At the r2SCAN meta-GGA level, Sc$_8$NiGa$_2$ (C2/m, no. 12) shows an electrons per atom (filled shells, Ga 4p) of 2.9 and a band centre from the Fermi level (filled shells, Ga 4p) of -2.01 eV.